At the RPBE//rev-vdW-DF2 level, the surface reaction RhCl(CO)2(ads) → RhCl(CO)(ads) + CO(ads) on CH3-covered Rh(211) (7.5 CH3 per nm²) (1.07 nm² of surface per periodic cell) (remark: the layer rearranges into a higher form than its reference, and a lower one may exist; the reactant is unbound in this method, so this means little) shows an activation barrier from the adsorbed reactant of 0.51 eV.